First-principles data

| crystal | symmetry | system | functional | remark | formation enthalpy [eV/atom] |
|---|---|---|---|---|---|
| ZnSnO3 | R32 | - | r²SCAN | - | -1.75 |
| Si2GeO6 | C2 | - | DFT-LDA | doubtful: it includes the strain energy of another functional's geometry | -2.63 |
| GeSc2Se2Te2 | R-3m | - | SevenNet-l3i5 (machine-learned potential) | - | -0.62 |
| ZrHfH4 | C2/m | - | GGA-PBE | - | -0.53 |
| Pb2ScTaO6 | Amm2 | - | GGA-PBE | - | -2.37 |
| TaNbC | P21/m | - | WC | doubtful: it includes the strain energy of another functional's geometry | -0.62 |
| HfWTi2Si4 | Pm | - | GGA-PBEsol | - | -0.64 |
| Al4PAs2Sb | R3m | - | PBEsol+D3(BJ)-ATM+SOC | - | -0.29 |
| Zr5S9Se | P3m1 | - | MACE-MPA-0+D3(BJ) (machine-learned potential) | - | -1.61 |
| IrCu2 | I4/mmm | - | GGA-PBE | doubtful: it includes the strain energy of another functional's geometry | 0.15 |
| Sn2ZrTiO6 | P4mm | - | GGA-PBE | - | -2.38 |
| Zn3Ga2O6 | R3m | - | GGA-PBE | doubtful: it includes the strain energy of another functional's geometry | -1.63 |
| SnC | P-6m2 | - | DFT-LDA | - | 1.64 |
| Zn2GeSnO6 | R3 | - | DFT-LDA | doubtful: it includes the strain energy of another functional's geometry | -1.86 |
| ReSSe | - | 2D sheet | PET-OMat-S (machine-learned potential) | - | -0.20 |
| L12 LaPd3 | - | - | RPBE | - | -0.78 |
| Fe5Ir7B3 | Pmma | - | GGA-PBE | - | -0.14 |
| Ga3AlB2N6 | Amm2 | - | SevenNet-0 (machine-learned potential) | doubtful: it includes the strain energy of another functional's geometry | -0.25 |
| Sr3HfMn2O9 | P4mm | - | DFT-LDA | doubtful: it includes the strain energy of another functional's geometry | -3.08 |
| GeZr2TiO8 | C222 | - | MACE-MPA-0 (machine-learned potential) | - | -2.94 |
| GaAlPSb | R3m | - | PBE+D2 | doubtful: it includes the strain energy of another functional's geometry | -0.26 |
| In5Sn7 | I4mm | - | PET-MAD-S 1.6 (machine-learned potential) | - | 0.14 |
| InLiSe | P4/mmm | - | GGA-PBE | - | -0.51 |
| GdGaO3 | C2/m | - | SevenNet-l3i5 (machine-learned potential) | - | -2.65 |